Within OFR2, Ba$_{\mathrm{Sr}}$ (12-fold site) in trigonal Sr$_{9}$In$_{3}$O$_{2}$ (P-3m1) (1 in 18) is found to have a density of states N(E) averaged over approximately E$_{F}$ ± 0.4 eV of 0.798 states/eV per atom.

Within DFT-PBEsol, an orthorhombic Y$_{5}$SbBi$_{4}$(100) slab (Immm) (6.6 Å film) is found to have a work function of 3.86 eV.

Neutral Se$_{\mathrm{S}}$ (site 1 of 3) in triclinic Hf$_{4}$S$_{3}$Se$_{3}$Te$_{2}$ (P1) (24-atom cell, from the pure elements) was studied in r²SCAN+D3(BJ), where its ΔE$_{f}$ equals 0.44 eV.

Within r²SCAN+SOC, tetragonal Hf$_{5}$TiC$_{6}$ (P4/mmm) is found to have a density of states N(E) averaged over approximately E$_{F}$ ± 0.4 eV of 0.126 states/eV per atom.

Within DFT-PBEsol, the (100) surface of Zr2Si (I4/mmm) (3.9 Å film) is found to have a work function of 3.65 eV.

Sb$_{\mathrm{Te}}$ (site 1 of 2) in triclinic Pt$_{4}$S$_{3}$Se$_{3}$Te$_{2}$ (P1) (1 in 4) was studied in r²SCAN+D3(BJ)+SOC (remark: doubtful: it includes the strain energy of another functional's geometry), where its energy of substitution equals 0.14 eV.

Ag$_{\mathrm{Mg}}$ in tetragonal MgBeSn$_{2}$As$_{4}$ (I-4) (1 in 4) was studied in r²SCAN+rVV10 (remark: doubtful: it includes the strain energy of another functional's geometry), where its energy of substitution equals 2.00 eV.

Within WC, cubic PdIn (Pm-3m) is found to have a density of states N(E) averaged over approximately E$_{F}$ ± 0.4 eV of 0.350 states/eV per atom.

Within DFT-PBEsol, orthorhombic In$_{4}$GaAs$_{4}$Sb (Imm2) is found to have a shear modulus (VRH average) of 25.82 GPa, a Hill Young's modulus E$_{H}$ of 66.84 GPa, a Poisson's ratio from the Hill-averaged bulk and shear moduli of 0.294, a Vickers hardness predicted by an empirical model of 3.899 GPa, a speed of sound (longitudinal, polycrystalline) of 3.982 km/s and a transverse elastic wave velocity in the polycrystal of 2.150 km/s.

Within HSE06+D3(BJ), trigonal Ga$_{3}$Bi$_{2}$SbSe$_{6}$Te$_{3}$ (P31m) is found to have a calculated band gap of 0.00 eV.

Within DFT-PBEsol, a tetragonal VPd$_{3}$Cu$_{2}$(101) slab (P4/mmm) (13.2 Å film) is found to have a specific surface energy of 2.07 J m-2.

Within DFT (LDA), a tetragonal ZrIrPtZn(100) slab (I-4m2) (10.2 Å film) is found to have a density of states N(E) averaged over approximately E$_{F}$ ± 0.2 eV of 0.608 states/eV per atom.

Ni$_{\mathrm{W}}$ (12-fold site) in beta-wolfram (1 in 32) was studied in DFT-PBEsol, where its density of states N(E) averaged over approximately E$_{F}$ ± 0.4 eV equals 0.478 states/eV per atom.

orthorhombic Ru$_{3}$NiAl$_{4}$ (Pmmm) was studied in DFT (r2SCAN), where its density of states N(E) averaged over approximately E$_{F}$ ± 0.4 eV equals 0.516 states/eV per atom.

Within DFT-PBEsol, Sc10Bi5Sb3Te2 (Amm2) is found to have a density of states N(E) averaged over approximately E$_{F}$ ± 0.4 eV of 0.333 states/eV per atom and a mixing enthalpy with respect to I4/mmm Sc$_{5}$Bi$_{4}$Te and I4/mmm Sc$_{5}$Sb$_{4}$Te of 1.678 meV atom⁻¹.

Within PET-OMat-S (machine-learned potential), neutral Sb$_{\mathrm{In}}$ (next to 2 P and 2 Sb) in orthorhombic In$_{5}$AlP$_{4}$Sb$_{2}$ (Pmm2) (24-atom cell, from the pure elements) is found to have a ΔE$_{f}$ of 1.30 eV.

a half-Heusler HoPdBi(110) slab (4.7 Å film) was studied in PET-OMat-S (machine-learned potential), where its specific surface energy equals 0.88 J m-2.

The (001) surface of BaIrAs2 (Cmcm) (4.5 Å film) was studied in SOGGA (remark: doubtful: it includes the strain energy of another functional's geometry), where its specific surface energy equals 0.73 J m-2.

B$_{\mathrm{As}}$ in orthorhombic Cu$_{3}$AsS$_{4}$ (Pmn2$_{1}$) (1 in 4) was studied in DFT-PBEsol, where its energy of substitution equals -0.82 eV.

Within SevenNet-0 (machine-learned potential), neutral O$_{\mathrm{i}}$ in tetragonal MgHf$_{4}$In$_{5}$ (P4/mmm) (40-atom cell, from the pure elements) is found to have a ΔE$_{f}$ of -3.01 eV.

monoclinic Cd$_{3}$AsI$_{3}$ (Pm) was studied in hybrid DFT (HSE06), where its calculated largest energy gap near the Fermi level equals 1.789 eV and its calculated energy gap between occupied and unoccupied states equals 1.789 eV.

Within DFT-PBEsol, Ru substituting for Fe (next to 8 Co and 6 Fe) in Fe6Co5Pt (P-3m1) (1 in 18) is found to have a density of states N(E) averaged over approximately E$_{F}$ ± 0.4 eV of 0.929 states/eV per atom, a spin polarisation near the Fermi level of -55.97 %, a net spin magnetization integrated over the cell of 75 μ_B and a maximum spin magnetic moment on a single atom of 2.823 μ_B.

Within MACE-MPA-0 (machine-learned potential), cubic lead(II) metasilicate (Pm-3m) is found to have a shear modulus (VRH average) of 69.78 GPa, a Hill Young's modulus E$_{H}$ of 180.8 GPa, an elastic stiffness constant C$_{11}$ of 167.8 GPa, an elastic stiffness constant C$_{12}$ of 137.6 GPa, an elastic stiffness constant C$_{44}$ of 167.1 GPa and a Poisson's ratio from the Hill-averaged bulk and shear moduli of 0.296. Measurements on PbSiO3 (amorphous) find a Young's modulus of 44.08 GPa.

Br$_{\mathrm{S}}$ (next to 3 Hf and 3 Zr) in trigonal HfZr$_{3}$C$_{2}$S$_{2}$ (P3m1) (1 in 8) was studied in DFT-PBEsol, where its density of states N(E) averaged over approximately E$_{F}$ ± 0.4 eV equals 0.253 states/eV per atom.

Within DFT-PBEsol, a (100) film of VWRu (about 8 Å thick, with Ni for the outermost Ru) is found to have a mean nearest-neighbour (NN) spacing of 2.453 Å, a thickness between the outermost atoms of 5.874 Å and a distance from a substituent to the closest unsubstituted atom of the slab of 2.378 Å.

Within GAM, a cubic PdNiZnIn(110) slab (F-43m) (6.5 Å film) is found to have a specific surface energy of 1.10 J m-2.

Within r²SCAN+SOC, tetragonal SrCuGaN (P4/nmm) is found to have a density of states N(E) averaged over approximately E$_{F}$ ± 0.4 eV of 0.279 states/eV per atom.

Within hybrid DFT (HSE06), Mo$_{\mathrm{Cr}}$ in L12 CrNi$_{3}$ (1 in 8) (remark: doubtful) is found to have an energy of substitution of -0.80 eV.

Within hybrid DFT (HSE06), As substituting for Zn in ZnTe (P6422) (1 in 12) is found to have a calculated largest energy gap near the Fermi level of 0.483 eV, a calculated energy gap between occupied and unoccupied states of 0.483 eV, a net spin magnetization integrated over the cell of 1 μ_B and a maximum spin magnetic moment on a single atom of 0.433 μ_B. In experiments on undoped ZnTe (cubic, F-43m), the band gap is 2.25 eV (300 K).

Pt$_{\mathrm{Fe}}$ in orthorhombic FeIrCo$_{4}$ (Pmmm) (1 in 6) was studied in DFT-PBEsol (remark: not the ground state), where its a-axis length equals 2.557 Å, its b lattice parameter equals 3.498 Å, its lattice constant c equals 7.573 Å, its mean dopant–neighbour distance over the 12 closest atoms equals 2.537 Å and its atomic volume change ΔΩ/Ω$_{0}$ equals 1.121 %.

a tetragonal MgMnAu$_{2}$(110) slab (P4/mmm) (11.3 Å film) was studied in DFT-PBEsol, where its density of states N(E) averaged over approximately E$_{F}$ ± 0.2 eV equals 0.454 states/eV per atom, its spin polarisation near the Fermi level equals -34.46 % and its maximum spin magnetic moment on a single atom equals 4.141 μ_B.

Within hybrid DFT (HSE06), a tetragonal BaPtGa(100) slab (P4/nmm) (11.6 Å film) is found to have a calculated band gap of 0.00 eV.